| compound | case | functional | remark | result |
|---|---|---|---|---|
| the gas-phase protolysis AlH(CH3)2 + CH3C(O)OH → Al(CH3C(O)O)(CH3)2 + H2 | - | r²SCAN-D4//ωB97X-D3(BJ) | the same calculation in ωB97M-V missed its lab check on activation energies | activation enthalpy at 298 K relative to the separated reactants on the singlet surface -136.2 kJ/mol |
| homogeneous gas reaction in which RuH2(PF3)3 oxidatively adds Si2H6 to afford RuH2(SiH3)2(PF3)3 | - | r²SCAN-D4//ωB97X-D3(BJ) | the same calculation in ωB97M-V missed its lab check on activation energies | activation enthalpy at 298 K relative to the separated reactants on the singlet surface -21.1 kJ/mol |
| gas-phase reaction of (η5-C5H5)Ni(NO) with N2H4 to form Ni(NH2NH)(NO) and C5H6 | - | PW6B95-D3(BJ)//ωB97X-D3(BJ) | the same calculation in ωB97M-V missed its lab check on activation energies; spin-contaminated | activation enthalpy at 298 K relative to the separated reactants on the singlet surface 143.2 kJ/mol |
| homogeneous gas reaction in which RhCl(PF3) oxidatively adds HBr to afford RhHBrCl(PF3) | - | PBE0-D3(BJ)//ωB97X-D3(BJ) | the same calculation in ωB97M-V missed its lab check on activation energies | 298 K activation enthalpy for the triplet channel measured from the separated-reactant asymptote -14.6 kJ/mol |
| the gas-phase oxidative addition Rh(C2H4)2(acac) + CH3CH2I → Rh(C2H4)2(C2H5)(acac)I | acac: acetylacetonate | PW6B95-D3(BJ)//ωB97X-D3(BJ) | the same calculation in ωB97M-V missed its lab check on activation energies; backside and radical paths weren't searched | activation enthalpy at 298 K relative to the separated reactants on the singlet surface 129.6 kJ/mol |
| gas-phase formation of ZnH2 and SiH3CH2CH3 from ZnH(C2H5) and SiH4 via ligand exchange | - | PBE0-D3(BJ)//ωB97X-D3(BJ) | not checked against measurements | activation enthalpy at 298 K relative to the separated reactants on the singlet surface 116.1 kJ/mol |
| gas-phase reaction In(CH3)2(NH2) + NH3 → In(CH3)(NH2)2 + CH4 | - | ωB97M-V//ωB97X-D3(BJ) | this method missed its lab check on activation energies | activation enthalpy at 298 K relative to the separated reactants on the singlet surface 90.9 kJ/mol |
| gas-phase SiH2Cl2 addition to Nb((CH3)3CN)(N(CH3)2)3 forming Nb(SiH2ClNC(CH3)3)(N(CH3)2)3Cl | - | r²SCAN-D4//ωB97X-D3(BJ) | not checked against measurements; a far lower saddle may exist | activation enthalpy at 298 K relative to the separated reactants on the singlet surface -11.8 kJ/mol |
| gas-phase protolysis MoHCp(CO)3 + HCOOH → MoH(HCOO)(CO)3 + CpH | - | r²SCAN-D4//ωB97X-D3(BJ) | the same calculation in ωB97M-V missed its lab check on activation energies | activation enthalpy at 298 K relative to the separated reactants on the singlet surface 136.9 kJ/mol |
| gas-phase formation of MoO2(CH3)2 and Al(CH3)2Br from MoO2(CH3)Br and Al(CH3)3 via ligand exchange | - | PBE0-D3(BJ)//ωB97X-D3(BJ) | not checked against measurements; the saddle lies below the separated products; a lower saddle may exist | activation enthalpy at 298 K relative to the separated reactants on the singlet surface -46.0 kJ/mol |
| gas-phase formation of WOF3I and SiH2FI from WOF4 and SiH2I2 via ligand exchange | - | r²SCAN-D4//ωB97X-D3(BJ) | not checked against measurements | activation enthalpy at 298 K relative to the separated reactants on the singlet surface 51.8 kJ/mol |
| gas-phase protolysis Rh(EtCp)(chd) + HBr → Rh(chd)Br + EtCpH | EtCpH: 1-ethylcyclopentadiene, chd: 1,3-cyclohexadiene | PW6B95-D3(BJ)//ωB97X-D3(BJ) | the same calculation in ωB97M-V missed its lab check on activation energies; the saddle lies below the separated products | activation enthalpy at 298 K relative to the separated reactants on the singlet surface 54.5 kJ/mol |